First-principles data

## (010)-oriented Cd₄PbS₅ surface (C2/m), 3.9 Å thick
DFT (PBEsol) results
surface energy γ: 0.4 J m-2

## (100)-oriented Ti₂BC surface (P2₁/m), 13.1 Å thick
rev-vdW-DF2 results
remark: doubtful: it includes the strain energy of another functional's geometry
surface energy γ: 1.9 J m-2

## (100)-oriented Pd₂CaAs₂ surface (I4/mmm), 8.6 Å thick
r2SCAN meta-GGA results
remark: doubtful: it includes the strain energy of another functional's geometry
surface energy γ: 0.9 J m-2

## (010)-oriented ordered GeS₀.₂Se₀.₄Te₀.₄ surface (Cm), 8.0 Å thick
DFT (PBEsol) results
surface energy γ: 0.3 J m-2

## (010)-oriented Sn₈AuPd surface (C222), 5.8 Å thick
SevenNet-0 (machine-learned potential) results
surface energy γ: 0.2 J m-2

## MgO (Fm-3m), (001) surface, 16.8 Å film
DFT (PBEsol) results
surface energy γ: 1.0 J m-2
measured: surface energy 1.2 J/m² ((001) face, extrapolated to 0 K)

## (100)-oriented ordered Zr₀.₅Ti₀.₅Si surface (Pmn2₁), 7.5 Å thick
DFT (PBE) results
surface energy γ: 1.8 J m-2

## (010)-oriented orthorhombic palladium monogermanide surface, 7.1 Å thick
DFT (PBEsol) results
surface energy γ: 1.4 J m-2

## (010)-oriented GaCuSSe surface (Cc), 7.8 Å thick
r2SCAN meta-GGA results
remark: doubtful: it includes the strain energy of another functional's geometry
surface energy γ: 0.5 J m-2

## (112̄0)-oriented ordered Cd₀.₅Hg₀.₅BeS₂ surface (P3m1), 7.5 Å thick
r²SCAN+SOC results
remark: doubtful: it includes the strain energy of another functional's geometry
surface energy γ: 0.1 J m-2

## (0001)-oriented Ga₂Li₃ surface (R3̄m), 13.8 Å thick
r2SCAN meta-GGA results
remark: doubtful: it includes the strain energy of another functional's geometry
surface energy γ: 2.0 J m-2

## platinum dibismuthide (PtBi₂) (I4/mmm), (100) slab, 10.2 Å thick
WC results
remark: doubtful: it includes the strain energy of another functional's geometry
surface energy γ: 0.6 J m-2

## gamma-TiAl (P4/mmm), (101) surface, 9.2 Å film
r2SCAN meta-GGA results
surface energy γ: 1.9 J m-2

## (010)-oriented ordered Sb₂Se₁.₅Te₁.₅ surface (C2/m), 4.1 Å thick
PBEsol+D3 results
remark: doubtful: it includes the strain energy of another functional's geometry
surface energy γ: 0.4 J m-2

## stishovite (silicon dioxide), (001) slab, 8.1 Å thick
PET-OMat-S (machine-learned potential) results
surface energy γ: 2.4 J m-2
measured: SiO2 (phase not stated): mean surface energy 0.2577 J/m² (powder, filler surface in air, sum of dispersion and polar components, gravimetric wetting measurement)

## (100)-oriented rutile titania surface, 9.2 Å thick
PET-OMat-S (machine-learned potential) results
surface energy γ: 0.6 J m-2
measured: TiO2 (rutile, P42/mnm): mean surface energy 2.2 J/m² (anhydrous surface)